{"compound": "Fe2Ni3Al3", "space_group": "Amm2", "method": "HISS", "remark": "doubtful: it includes the strain energy of another functional's geometry", "ΔE_mix vs. Cmmm Fe5Al3 and Cmmm Ni5Al3 [meV per atom]": -138.9}
{"compound": "Fe4NiAl3", "space_group": "Cmmm", "method": "DFT-HSE06", "remark": "doubtful: it includes the strain energy of another functional's geometry", "ΔE_mix vs. Cmmm Fe5Al3 and Cmmm Ni5Al3 [meV per atom]": 172.4}